{"compound": "bare Cu2O (111) substrate", "system": "surface Cu atom (bonded to O, and to Cl of the adsorbate; 0.8 Å below the adsorbate-free surface's top heavy atom; one of 2 alike) beside reacted Si2Cl6 (split into Cl4Si2 (on Cu and O) and 2 × Cl (on Cu)), coverage 0.81 per nm²", "method": "HSE06 ΔSCF on r2SCAN+rVV10 geometries", "remark": "its lab check passed, but had no case like this; another termination may be more stable; the surface is metastable, as it has a lower form; other products may be lower; less sure for a transition metal in a compound", "Cu 2p3/2 BE shift from the substrate signal [eV]": 0.04}